First-principles data

the Bethe-Salpeter equation (on r²SCAN's bands, from G0W0's gap) gives Cs2SnP2O7 in P4bm (gap: G0W0) a calculated energy of the lowest optically active exciton (with E_g from G0W0) of 5.61 eV.